DFT results

PBEsol predicts that perovskite (CaTiO3)_8 containing 7 substitutional Sn at Ti positions (single SQS, relaxed to zero stress) (remark: not checked against measurements) has an energy of formation from the perovskites, 0.125 CaTiO3 + 0.875 CaSnO3 of 22.5 meV per formula unit.